Compound	Symmetry	Case	Theory	Result
Pt<sub>6</sub>Si<sub>2</sub>Ge	P-6	-	PET-OMat-S (machine-learned potential)	formation energy -0.54 eV per atom
zinc-blende aluminium phosphide	-	+1.6% uniaxial strain along [110]	GFN1-xTB (tight binding)	volume 21.7 Å³ per atom